DFT results

With optB86b-vdW, we obtain for Cl substituting for C (next to 6 Hf) in Hf3TaC4 [R-3m] (1 in 16) a DOS within ~0.4 eV of E_F of 0.243 states/eV per atom.

Calculations on the (110) surface plane of tetragonal Pb2SSe [P4mm, No. 99] (18.4 Å thick layer) with DFT-PBE yield an EA of 3.51 eV.